DFT results

* niobium digermanide (NbGe₂) (No. 153): r2SCAN+SOC density of states within about 0.4 eV of the Fermi level 0.332 states/eV per atom
* Ni₄Cu₃Zn (No. 139): BEEF-vdW density of states within about 0.4 eV of the Fermi level 1.300 states/eV per atom
* Pt₅In₂Ga (No. 55): LDA density of states within about 0.4 eV of the Fermi level 0.321 states/eV per atom
* Ba₃In₂Bi₄ (No. 12): PBEsol density of states within about 0.4 eV of the Fermi level 0.314 states/eV per atom
* Heusler TiNi₂Al: r²SCAN density of states within about 0.4 eV of the Fermi level 0.735 states/eV per atom
* MoSi2-type Ti2Pd (I4/mmm), W substituting for Pd, 20% W: LDA density of states within about 0.4 eV of the Fermi level 0.989 states/eV per atom
* Ti₂AlC MAX phase, Au_Al defect, site fraction 1/8: HSE06 density of states within about 0.4 eV of the Fermi level 0.321 states/eV per atom
* Y3Au2Al (P4/mmm): HSE06 density of states within about 0.4 eV of the Fermi level 0.425 states/eV per atom, shear modulus (Hill average) 37.86 GPa, Young's modulus (Hill average) 97.85 GPa, elastic constant C11 117.1 GPa, elastic constant C12 57.68 GPa, elastic constant C13 60.19 GPa
* Ti₂ZnN (No. 194), Si_Zn defect, 12.5% Si doping: PBEsol density of states within about 0.4 eV of the Fermi level 0.492 states/eV per atom
* Ta₂NbCN₂ (No. 8): HSE06 density of states within about 0.4 eV of the Fermi level 0.343 states/eV per atom
* IrCu7 (Fm-3m), Ni substituting for Cu (next to 10 Cu and 2 Ir), 1 in 28: r2SCAN+SOC density of states within about 0.4 eV of the Fermi level 0.521 states/eV per atom
* FeNiSnO₄ (No. 74): r2SCAN+rVV10 (remark: doubtful: the average over energy may be far from the value at the Fermi level itself, and can even change the other way) density of states within about 0.4 eV of the Fermi level 0.180 states/eV per atom
* LaScAl2 (Fm-3m), Y substituting for Sc, 1 in 8: r2SCAN+rVV10 density of states within about 0.4 eV of the Fermi level 0.439 states/eV per atom
* V₂Sn₃S₁₀ (No. 12): rVV10 density of states within about 0.4 eV of the Fermi level 0.386 states/eV per atom, spin polarisation near the Fermi level 54.99 %, shear modulus (Hill average) 20.60 GPa, Young's modulus (Hill average) 52.50 GPa, largest spin moment on one atom 0.953 μB, Poisson's ratio (Hill average) 0.274
* HfCrCo (No. 38), V_Cr⁰ defect (next to 2 Co, 4 Cr and 6 Hf), 36-atom host supercell: PBEsol density of states within about 0.4 eV of the Fermi level 1.164 states/eV per atom
* PdRhSe₃ (No. 148): r2SCAN+D3(BJ)-ATM density of states within about 0.4 eV of the Fermi level 0.519 states/eV per atom
* Sr2PtPd3 (R-3m), neutral Pd vacancy, 24-atom cell: r2SCAN+D3(BJ)-ATM density of states within about 0.4 eV of the Fermi level 0.395 states/eV per atom
* Mg₃ZrIr₄ (No. 123), Zr_Mg⁰ defect (site 1 of 3), 32-atom host supercell: r2SCAN+SOC density of states within about 0.4 eV of the Fermi level 0.332 states/eV per atom
* MnCoFe₆Ni₁₆ (No. 65): HSE06 density of states within about 0.4 eV of the Fermi level 0.309 states/eV per atom, spin polarisation near the Fermi level -28.35 %, largest spin moment on one atom 3.900 μB, energy of mixing from MnFe3Ni8 and CoFe3Ni8 in the Fmmm structure 2.735 meV/atom
* Hf3InN2 (P63/mmc): PBEsol density of states within about 0.4 eV of the Fermi level 0.445 states/eV per atom
* Sc₂ZrN₃ (No. 164): PBEsol density of states within about 0.4 eV of the Fermi level 0.173 states/eV per atom
* Au₂InSn₂Sb (No. 160): r²SCAN density of states within about 0.4 eV of the Fermi level 0.387 states/eV per atom
* ordered Zr₀.₅Ti₁.₅VSi₃ (No. 6), Zr_V⁰ defect (next to 8 Si, 2 Ti and 2 V), 24-atom host supercell: HSE06 density of states within about 0.4 eV of the Fermi level 0.455 states/eV per atom
* YZnGa₂ (No. 123), Zn_Ga⁰ defect, 32-atom host supercell: BEEF-vdW density of states within about 0.4 eV of the Fermi level 0.376 states/eV per atom